First-principles data

When dissolved Ni in platinum dialuminide (Fm-3m) (Δμi ≤ 0 and vacancy E_f ≥ 0 as the only bounds on the rich limits, no limits from other compounds) is calculated with optB86b-vdW on r2SCAN geometries (remark: the same calculation in r2SCAN missed its lab check), the activation energy for Al-vacancy-mediated diffusion at equilibrium under Pt-rich conditions, referenced to the most stable site is 1.89 eV and the equilibrium activation energy for diffusion by the Al vacancy mechanism, relative to its most stable site (Al-rich limit) is 5.91 eV.
We ran PBEsol on r2SCAN geometries on dissolved Fe in purple plague (Fm-3m) (Δμi ≤ 0 and vacancy E_f ≥ 0 as the only bounds on the rich limits, no limits from other compounds) (remark: the same calculation in r2SCAN missed its lab check; this route is in doubt) and found that its activation energy for Al-vacancy-mediated diffusion at equilibrium under Au-rich conditions, referenced to the most stable site is 2.06 eV and its equilibrium activation energy for diffusion by the Al vacancy mechanism, relative to its most stable site (Al-rich limit) is 4.57 eV.
We ran optB86b-vdW on r2SCAN geometries on dissolved V in Ru2Al3 (I4/mmm) (rich limits set by the pure elements or spontaneous vacancies, ignoring other compounds) (remark: the same calculation in r2SCAN missed its lab check) and found that its activation energy for Al-vacancy-mediated diffusion at equilibrium under Ru-rich conditions, referenced to the most stable site is 2.74 eV and its equilibrium activation energy for diffusion by the Al vacancy mechanism, relative to its most stable site (Al-rich limit) is 4.50 eV.
We ran optB86b-vdW on r2SCAN geometries on dissolved Cu in RhAl (Pm-3m) (rich limits set by the pure elements or spontaneous vacancies, ignoring other compounds) (remark: the same calculation in r2SCAN missed its lab check) and found that its activation energy for Al-vacancy-mediated diffusion at equilibrium under Rh-rich conditions, referenced to the most stable site is 2.37 eV and its equilibrium activation energy for diffusion by the Al vacancy mechanism, relative to its most stable site (Al-rich limit) is 4.95 eV.
When dissolved Y in niobium trialuminide (I4/mmm) (Δμi ≤ 0 and vacancy E_f ≥ 0 as the only bounds on the rich limits, no limits from other compounds) is calculated with RPBE on r2SCAN geometries (remark: the same calculation in r2SCAN missed its lab check), the activation energy for Al-vacancy-mediated diffusion at equilibrium under Nb-rich conditions, referenced to the most stable site is 2.79 eV and the equilibrium activation energy for diffusion by the Al vacancy mechanism, relative to its most stable site (Al-rich limit) is 5.53 eV.
We ran DFT (r2SCAN) on dissolved V in NiAl (Pm-3m) (rich limits set by the pure elements or spontaneous vacancies, ignoring other compounds) (remark: this method missed its lab check) and found that its activation energy for Al-vacancy-mediated diffusion at equilibrium under Ni-rich conditions, referenced to the most stable site is 2.99 eV and its equilibrium activation energy for diffusion by the Al vacancy mechanism, relative to its most stable site (Al-rich limit) is 4.70 eV.